DFT results

Calculations on F at a vacancy of Cu near Cu on Al's site in CuAl (No. 12) (replacing one 4i Al atom whose nearest neighbor is Cu at 2.43 Å, cell with β = 125°) with DFT (r2SCAN) (remark: not checked against measurements) yield a formation energy relative to that of off-center F on Al's site, at the 4i Al site whose nearest neighbor is Cu at 2.43 Å of -0.33 eV.